Computed values

Within r²SCAN, orthorhombic Fe₂CuGe₂ (001) (No. 51) is found to have a surface energy σ of 1.62 J/m^2. Within r²SCAN+rVV10, tetragonal AgCuIn₂Se₄ (101) (No. 82) is found to have a surface energy σ of 0.50 J/m^2. Within r²SCAN, hexagonal MnSb (112̄3) is found to have a ΔE_O* (r2SCAN) of 0.06 eV, a ΔE_C* (r2SCAN) of 3.49 eV and a carbon adsorption energy minus oxygen adsorption energy with the r2SCAN meta-GGA functional of 3.42 eV. tetragonal Mo₅Si₃ (001) (No. 140) was studied in r²SCAN, where its surface energy σ equals 2.42 J/m^2.